{"formula": "CoMnO4", "sg": "Pmc21", "xc": "r2SCAN+U+rVV10", "shortest Co–O distance [Å]": 1.87, "shortest Mn–O distance [Å]": 1.90}
{"formula": "triclinic LiFeV(P2O7)2", "sg": "P1", "xc": "r2SCAN+U", "conduction-band effective mass [m₀]": 5.20}
{"formula": "elpasolite Rb2NaFeF6", "xc": "r2SCAN+U", "average spin moment ms per Fe site including the moments it induces [μB]": 5}
{"formula": "orthorhombic Pd2Cu2Au7", "sg": "Immm", "xc": "r²SCAN", "DOS at the Fermi level [per eV per atom]": 0.31}